First-principles data

Task: estimate the r²SCAN+rVV10 result for a C atom (in a molecule with no bond to the surface; bonded to H, 2 C and Mo; one of 12 alike) of intact adsorbed Mo(C6H6)2 on non-crystalline SiO2 carrying 4.1 OH per nm² of surface (surface concentration Γ = 0.69 nm⁻²) (remark: one small patch, and a learned potential made the glass; the surface is metastable, as it has a lower form).
Answer: length of the C–H bond 1.08 Å, min. C-C bond distance 1.41 Å, longest C-C bond distance 1.42 Å, length of the C–Mo bond 2.28 Å and Δz above the uppermost heavy atom of the adsorbate-free surface 3.3 Å